Simulation summary

| Compound | Case | Method | Energy relative to the unstrained cell [meV/atom] | Mean in-plane stress, positive in tension [GPa] |
|---|---|---|---|---|
| ReO3-type tungsten(VI) oxide | +1.2% biaxial strain in the (111) plane | SevenNet-l3i5 (machine-learned potential) | 3.354 | 3.099 |